Simulation summary

Within rev-vdW-DF2 with HSE06 band edges, a Mn interstitial in rhombohedral bismuth triselenide (R-3m) (μi = μi(pure element) for every species) (remark: a lower state may be missing; not checked against measurements) is found to have a defect formation energy at mid-gap of -0.36 eV and a most stable charge state with the Fermi level at midgap of 2 e.
An In vacancy neighboring Si substituting for In in InP (indium monophosphide) (charge -1, spin 1/2, about C1 symmetry, nucleus: Si with 4 P at 2.24 to 2.33 Å, part of the defect, 4.98 Å from the atom with the most spin) was studied in HSE06 hybrid DFT, where its net unpaired spin inside the atomic Voronoi polyhedron equals 0.000 electrons.
one B atom on free-standing monolayer h-BN with a four-atom hole (one B and its three neighbours) (landing-site geometry) was studied in RPBE-D3(0) on r²SCAN+rVV10 geometries (remark: bonds of the sheet break open), where its total magnetization equals 1 Bohr magnetons.
Within PBEsol on r²SCAN geometries, Ge migration by the vacancy mechanism in MoC (P-6m2) (on C's site, paired with a vacancy of C) (remark: not checked against measurements) is found to have a binding energy of the solute–vacancy pair (positive values mean binding) of 0.21 eV.
Within HISS, an O-vacancy complex with 2 N in place of 2 neighboring O, near the interface between amorphous HfO2 and the amorphous In2O3 beneath it (2.0 Å into the a-HfO2 from interface 1) (remark: one site in one model; a metastable level in HSE06; the defect moves or rebonds away from this site; a nearby site is lower; a lower state of another sort isn't counted; includes a wider rearrangement of the stack; an unsure charge correction; the same calculation in HSE06 missed its lab check) is found to have a (+6/+5) charge transition level above the VBM of amorphous In2O3 of 2.91 eV.
Within r²SCAN+rVV10, Co_4 on clean monoclinic WO3(001) (most stable structure located, not reacted with the substrate) (remark: this method missed its lab check) is found to have an Eb/n relative to isolated gas-phase atoms (positive = bound) of 3.63 eV and a ΔE of fission into supported clusters of size 2 and 2 of -0.48 eV.
The recoil ejection of SiHCl from the surface of Si0.5Ge0.5(100)-(2×1):H surface (initially one H per dimer atom) with HCl added at a coverage of 3.3 nm⁻² (5.953 eV center-of-mass recoil of SiHCl along the outward normal, with its Si atom 3.49 Å below the highest atom and 2 Si-Ge bonds to the substrate, cell area 1.22 nm², T = 0 K, one trajectory) was studied in r²SCAN molecular dynamics, where its ΔPE at 13.74 fs equals 0.99 eV, its ΔPE at 26.93 fs equals 2.37 eV, its ΔPE at 46.73 fs equals 3.72 eV, its ΔPE at 86.33 fs equals 4.34 eV, its ΔPE at 144.73 fs equals 4.88 eV and its ΔPE at 197.07 fs equals 3.94 eV.
The ligand transfer F* + Zn(C2H5)2 → C2H5* + ZnF(C2H5), which hands C2H5 to a top Zn atom (originally bonded to 4 F and 1 O) on fluorinated wurtzite ZnO(10-10) with 11.9 F/nm² (1.34 nm² surface cell) was studied in RPBE//r²SCAN+rVV10 (remark: r2SCAN+rVV10 missed its lab check on barriers; its electronic state is in doubt; other bonds change too; the saddle may be that of another motion; the surface is metastable, as it has a lower form), where its activation energy Ea, referenced to the adsorbed state equals 0.30 eV.
Within HSE06 on r²SCAN+rVV10 geometries, a parallel bilayer of GaSe-type AlS on GaS in AbbA CaaC stacking (site order bottom to top, uppercase = anion, coherently strained layers) (remark: not checked against measurements) is found to have a vacuum-aligned VBM (upper-side vacuum as zero, at 0.20 of the Γ-to-K path) of -6.533 eV, a projected weight of the highest-energy valence band state on layer 1 from the bottom of 55 %, a projected weight of the highest-energy valence band state on layer 2 from the bottom of 45 %, a conduction band edge at M with respect to the vacuum level above the slab of -3.945 eV, a contribution of layer 1 from the bottom to the conduction band minimum of 8 % and a contribution of layer 2 from the bottom to the conduction band minimum of 92 %.
Within rev-vdW-DF2, the band of the torsion of NH2 bonded to Hf (mixed with the bend of OH bonded to Hf and Si; one mode per cell) at the reacting site after the step O-HfBr3* + NH3 → O-HfBr2(NH2)* + HBr (earlier: HfBr4 binds at O-H and loses Br as HBr) on α-cristobalite SiO2(101) surface with 4.9 single silanol groups per nm² (cell area 1.6 nm²) (remark: such values missed their lab check in r2SCAN+rVV10; the product may have lower forms; less sure, as it couples to atoms that were held) is found to have a harmonic wavenumber of 412 cm-1.
Hf on Al's site next to Zr on Al's site in wurtzite AlN (P63mc) (charge 0, spin 1, about Cs symmetry, nucleus: N with 2 Al at 1.82 Å, 1 Hf at 2.10 Å and 1 Zr at 2.11 Å, 2.11 Å from the atom with the most spin) was studied in PBEsol on HSE06 geometries (remark: the ground state is unsure), where its ¹⁴N isotropic hyperfine coupling constant equals -1.96 MHz, its ¹⁴N anisotropic hyperfine constant b (A∥ = a + 2b) equals -0.92 MHz, its ¹⁴N quadrupole coupling constant e²qQ/h equals -0.58 MHz and its net unpaired spin inside the atomic Voronoi polyhedron equals 0.122 electrons.
scission of surface-bound Ir(CH2CHCH2)(CO)3 into surface-bound Ir(CO)3 and CH2CHCH2 on Ir(111) predosed with O to 7.4 atoms/nm² (surface cell area 1.61 nm²) was studied in r²SCAN+rVV10//rev-vdW-DF2 (remark: the same calculation in rev-vdW-DF2 missed its lab check on clean surfaces' barriers; a ligand is bound by another atom than usual; an adsorbed state may be short-lived; the barrier may be far too high, as the path may not begin at the reactant's lowest pose; a lower path, on which other bonds change too, may exist), where its intrinsic activation energy of the surface step, from the adsorbed reactant equals 1.50 eV.